{"formula": "Li₂CaGeO₄(001) surface", "sg": "I-42m", "xc": "r²SCAN+rVV10", "semilocal electron affinity [eV]": 0.30, "semilocal ionisation energy [eV]": 5.33}
{"formula": "Y₂GaSn", "sg": "Amm2", "xc": "r²SCAN+rVV10", "surface energy of the lowest termination of the easiest face [J/m²]": 1.19, "work function of the lowest termination of the easiest face [eV]": 3.86}
{"formula": "CrGa₂(100) surface", "sg": "P4/mmm", "xc": "r2SCAN", "work function [eV]": 4.54}
{"formula": "Ag2HgGeS4", "sg": "Pc", "case": "(032) surface", "xc": "r2SCAN", "remark": "perhaps lowered by a distortion", "surface energy [J/m2]": 0.27}
{"formula": "Sr12Al14O33", "sg": "I-4", "case": "Zn on Al's site", "xc": "the study of a defect in DD-RSH-CAM (in r²SCAN's lattice)", "defect's donor level by DD-RSH-CAM, below the conduction-band bottom [eV]": 3.88, "defect's acceptor level by DD-RSH-CAM, above the valence-band top [eV]": 2.94, "defect's deepest level by DD-RSH-CAM, from the nearer band edge [eV]": 2.14}
{"formula": "Sc₂Te₅O₁₃", "sg": "P-1", "xc": "HSE06", "computed band gap [eV]": 4.12}
{"formula": "Ga₄GeC₄(10-11) surface", "sg": "P6₃mc", "xc": "r2SCAN", "remark": "may be polar", "surface energy [J/m2]": 1.72}
{"formula": "HfZnAl2", "sg": "P4/mmm", "xc": "r2SCAN", "energy of formation [eV/atom]": -0.42}
{"formula": "LuMnRu(101) surface", "sg": "Imma", "xc": "RPBE", "adsorption energy of whole CO in RPBE [eV]": -2.21}
{"formula": "MnCoP", "sg": "Pnma", "case": "(112) surface", "xc": "r2SCAN", "work function [eV]": 4.42}
{"formula": "HfNbC", "sg": "Pmn21", "case": "dilute Mn solute", "xc": "r2SCAN", "heat of solution of Mn [eV]": 1.31, "heat of solution of Mn at saturation [eV]": 1.38, "change of volume by one atom of Mn [Å³]": -3.8}
{"formula": "SrNi₃Sb₂", "sg": "C2/m", "xc": "r2SCAN", "bulk modulus [GPa]": 95}
{"formula": "Ni3Si4", "sg": "R-3m", "xc": "r2SCAN", "bulk modulus [GPa]": 175}
{"formula": "Hg2CdSeS2", "sg": "Cmc21", "xc": "r²SCAN+rVV10", "net moment [μB/atom]": 0.00}
{"formula": "Cd₂Ge₂AsP₃", "sg": "C2", "xc": "r²SCAN+rVV10", "energy of formation [eV/atom]": -0.15}
{"formula": "CeNi₄Zn", "sg": "P-6m2", "xc": "r2SCAN", "remark": "the magnetic order is undecided", "largest atomic moment [μB]": 0.43, "magnetisation [T]": 0.02, "size of the spin polarisation at Fermi level [%]": 30, "lead of parallel spins over the best other order [meV per magnetic atom]": 4}
{"formula": "Pt₃Cd", "sg": "Pm-3m", "xc": "r2SCAN", "bulk modulus [GPa]": 210}
{"formula": "YRe₂SiC(110) surface", "sg": "Cmcm", "xc": "r²SCAN+rVV10", "surface energy [J/m2]": 2.49}
{"formula": "Nd₄As₃S", "sg": "I4/mmm", "xc": "r²SCAN+rVV10", "remark": "100% if the elements aren't told apart", "share of the equilibrium shape on its main form of face [%]": 67}
{"formula": "Zr₆ZnGa(111) surface", "sg": "Fm-3m", "case": "slab: large", "xc": "r2SCAN", "adsorption energy of O by r2SCAN [eV]": -3.82}
{"formula": "SrBi2O6", "sg": "P-31m", "case": "(0001) surface", "xc": "r²SCAN+rVV10", "remark": "about 1.9 eV more on a face of like energy", "semilocal electron affinity [eV]": 3.97, "semilocal ionisation energy [eV]": 5.74}
{"formula": "GdNi2", "sg": "Fd-3m", "xc": "r2SCAN", "volume [Å³/atom]": 15.2}
{"formula": "PtS₂", "sg": "P-3m1", "xc": "vdW-DF-cx", "computed least direct gap [eV]": 0.64}
{"formula": "Na₃YBr₆", "sg": "P2₁/c", "xc": "r²SCAN+rVV10", "volume [Å³/atom]": 28.7}